GaScAl2O6 in R3, -2.25% biaxial strain in the (0001) plane; LDA (remark: doubtful); direction-averaged hole mass mh (harmonic mean) 1.590 mₑ
S₇Se₃Sn₅ in P3m1; optB88-vdW; direction-averaged hole mass mh (harmonic mean) 0.581 mₑ